crystal  space group  system  functional  remark  result
monoclinic HfO2(-111), hydroxylated with 2.3 nm⁻² terminal OH, 2.3 nm⁻² bridging OH and 2.3 nm⁻² H2O  -  reaction O-H* + SiH3(NiPr2) → O-SiH3* + HNiPr2 (first ligand exchange), 1.31 nm² supercell  ωB97M-V//r²SCAN+rVV10  r2SCAN+rVV10 missed its lab check on barriers; a higher saddle may lie on the way; the by-product is still bonded; the path ends above the lowest product, and the step's own rise may be far lower  effective energy barrier including the desorption step (largest climb from any state to any later state) 1.01 eV
non-crystalline Hf2Si2O5N2  -  reaction Si-O + HBr → Si-Br + H-O of one molecule with one Si-O bond, Si–O scission at a site chosen as representative, 1.59 Å bond, target Si bound to 4 O, leaving-group O shared by 1 Si and 1 Hf with a bridging angle of 129°  rev-vdW-DF2 on r²SCAN+rVV10 geometries  the same calculation in r2SCAN+rVV10 missed its lab check on reaction energies; a learned potential made the glass; other bonds change too; the search is unsure in glasses with a metal; the molecule splits at another bond first; the attacked bond doesn't fully break  reaction energy ΔE referenced to the isolated molecule and the bare glass, negative if favorable 0.73 eV
diamond cubic elemental silicon  No. 227  bismuth–gold defect pair (Bi_Si–Au_Si), charge -1, spin 1/2, about C1 symmetry, nucleus: Si with 4 Si at 2.32 to 2.36 Å, 6.08 Å from the atom with the most spin  HSE  -  atomic spin population (Voronoi partitioning) 0.020 electrons; local s-channel spin population (PAW-sphere projection) 0.002 electrons; l = 1 component of the spin population in the atom's PAW sphere 0.008 electrons
Se-doped cubic BN (F-43m) with 6.25% of the N sites substituted (5.3×10²¹ cm⁻³)  -  periodically repeated neutral dopants, lattice constants fixed at the undoped r2SCAN values, no SOC  HSE06 on r²SCAN geometries  not checked against measurements  band velocity at the Fermi surface normalized to the undoped band's (corrected for the dopant array's band folding) 1.04; retained spectral weight (unfolded band, Fermi surface) 84 %; fraction of the band's weight on selenium at the Fermi surface 11 %; pre-doping band weight on the replaced atom at EF 2.2 %
Hf impurity in the Σ5 (001) twist GB of fcc Rh  -  lowest-energy site, one solute atom per 0.72 nm²  r²SCAN  -  closest Hf-Rh separation at the solute atom 2.76 Å; Bader charge of the hafnium solute 1.81 e; hafnium solute atomic volume from Voronoi analysis 15.8 Å^3
one Ru adatom on the Pt(111) surface biaxially compressed by 3%  -  -  r²SCAN+rVV10  -  adatom–Pt bond length (shortest) at the lowest-barrier diffusion transition state 2.45 Å; height above the topmost atom of the clean surface at the saddle point of the lowest-barrier hop 1.90 Å; Bader charge at the transition state of the lowest-barrier hop 0.58 e; adatom spin moment magnitude (Hirshfeld) at the lowest-barrier hopping saddle point 2.95 μ_B
nickel monosilicide  No. 62  oxygen in an interstitial position, alternative low-energy configuration, O coordinated to 2 Si and 1 Ni, 1.32 Å from the closest Si site of the defect-free lattice  r²SCAN  -  energy quantum of the softest of the three localised oxygen vibrations with the host held fixed 32 meV; intermediate ħω of the three localized O modes in a rigid host lattice 76 meV; ħω_max of the three O modes (fixed host) 91 meV
sphalerite (zinc(II) sulfide)  -  vacancy–titanium defect pair (Vac_Zn–Ti_Zn), in the lowest-lying minimum on its diffusion path  GGA-PBEsol  a rival form or path lies close; not checked against measurements  algebraically smallest eigenvalue of Pij, the elastic dipole tensor, in the 0 charge state (positive if the crystal expands) -2.0 eV; middle principal value of the elastic dipole tensor Pij at q = 0 (positive = expands the crystal) -1.9 eV; largest eigenvalue of the defect force-dipole tensor at charge 0 (positive when the defect expands the lattice) -1.6 eV
zirconium boride  No. 191  Sn dissolved, chemical-potential range limited by precipitation of the pure elements or by vacancies forming spontaneously, without other compounds as competing phases  optB86b-vdW on r²SCAN geometries  not checked against measurements; may not be converged with the cell's size; this route is in doubt  Zr-rich equilibrium activation enthalpy of interstitial diffusion, with its most stable site as the zero of energy 10.19 eV; B-rich equilibrium activation enthalpy of interstitial diffusion, with its most stable site as the zero of energy 12.06 eV
Ag/Al(111) (single adatom, 1.5% biaxial tensile strain)  -  -  r²SCAN+rVV10  not checked against measurements  Ea for hopping along the fast-diffusion direction 0.079 eV; barrier for replacement of a surface-layer atom by the adatom (exchange process) 0.679 eV
O vacancy near the interface of amorphous HfO2 on one-layer WSe2  -  site in the amorphous HfO2 film, 2.0 Å off interface 1, CN = 3 (Hf)  HSE06+D3(BJ)  one site in one model; one charge is only metastable; the defect moves or rebonds away from this site; includes a wider rearrangement of the stack; a lower structure may be missing; this method missed its lab check  energy separation from the monolayer WSe2 VBM up to the (+2/+1) transition level 2.08 eV; (+2/+1) transition level below the conduction band minimum of monolayer WSe2 -0.33 eV; (+2/+1) charge transition level above the a-HfO2 VBM 4.44 eV; trap level (+2/+1) below EC of a-HfO2 1.12 eV; energy separation from the monolayer WSe2 VBM up to the (+2/0) transition level 1.84 eV; (+2/0) transition level below the conduction band minimum of monolayer WSe2 -0.09 eV
cobalt monosilicide  No. 198  free-standing (110) nanofilm (thickness 0.62 nm), N = 12 layers, Si-terminated both sides, cleaved 0.58 Å above the next mixed Co/Si layer, O coverage 3.7 atoms/nm² (ordered, top face only), T = 300 K, current ∥ [001]  PBEsol on rescaled r²SCAN geometries  not checked against measurements; functionals differ widely on its moments  ballistic conductance per unit width at E − EF = -0.2 eV 2.26 G₀/nm; ballistic conductance per unit width at E − EF = -0.1 eV 2.83 G₀/nm; ballistic conductance per unit width at E − EF = +0.1 eV 2.31 G₀/nm; ballistic conductance per unit width at E − EF = +0.2 eV 2.56 G₀/nm
amorphous Ga-Zn-O with Ga:Zn = 2:1  -  O atom (bonded to 3 Ga and 1 Zn; 3.79 Å from the defect) at interstitial H (charge +1; as a hydroxyl; nearest metals Ga at 2.3 Å, Zn at 2.6 Å, Zn at 2.6 Å, Ga at 3.1 Å and Zn at 3.1 Å)  LAK on r²SCAN geometries  such values missed their lab check; a learned potential made the glass; the sign means little, as η is near 1  ¹⁷O C_Q 2.33 MHz
product complex (PC) for the ligand exchange ReF6(g) + Zn(C2H5)2(g) → Re(C2H5)F5(g) + Zn(C2H5)F(g)  -  total electron spin 1/2  PBE0-D3(BJ)//ωB97X-D3(BJ)  not checked against measurements; strong spin-orbit coupling is left out  enthalpy at 298 K with respect to the infinitely separated reactants -128.1 kJ/mol
amorphous 3:2:1 indium-gallium-zinc oxide  -  Ga atom (neighbours O at 1.82, 1.83 and 1.90 Å; H at 1.57 Å; nearest metal In at 3.19 Å; 1.57 Å from the defect) at an O vacancy holding one H (charge -1; as H on metal; the missing O was bonded to 1 In and 2 Ga; nearest metals Ga at 1.8 Å, In at 2.4 Å, Ga at 2.8 Å, In at 3.4 Å and Ga at 3.5 Å)  r²SCAN  not checked against measurements; a learned potential made the glass; it may ionize in a larger cell; metals trap two of the electrons, and in HSE06 such forms are almost never as stable as charge +1; without the cell's charged background, about 0.2 eV higher per unit of positive charge; with the core hole its sign may differ  initial-state Ga 1s binding energy relative to the average for gallium in the defect-free film -0.16 eV; ΔEB(Ga 1s, initial state) with respect to the same site in the defect-free cell 0.08 eV
the gas-phase oxidative addition Ru(cod)(CO)2 + H2O → RuH(cod)(OH)(CO)2  -  cod: 1,5-cyclooctadiene  r²SCAN-D4//ωB97X-D3(BJ)  the same calculation in ωB97M-V missed its lab check on activation energies  enthalpic barrier at 298 K from infinitely separated reactants along the singlet reaction path 71.7 kJ/mol